First-principles data

formula	space group	case	method	remark	result
baddeleyite (zirconia)	-	La replacing Zr (La(Zr)), charge 0, spin 1/2, about C1 symmetry, nucleus: Zr with 7 O at 2.04 to 2.26 Å, 3.18 Å from the atom with the most spin	PBEsol on HSE06 geometries	a lower, rearranged state exists	quadrupole coupling eQVzz/h of ⁹¹Zr -21.1 MHz; net spin on the atom (in its Voronoi cell) -0.003 electrons
HfZrO4 (HZO)	#7	H in an interstitial position paired with a vacant O site (H(i)–Va(O)), polar orthorhombic phase, Hf and Zr in alternate (001) planes, charge -2, spin 1/2, on the O site with 1 Hf and 2 Zr at a mean 2.11 Å, about C1 symmetry, nucleus: Zr with 1 H at 2.10 Å and 6 O at 2.10 to 2.75 Å, 3.17 Å from the atom with the most spin	PBEsol on HSE06 geometries	not checked against measurements	quadrupole coupling eQVzz/h of ⁹¹Zr 27.0 MHz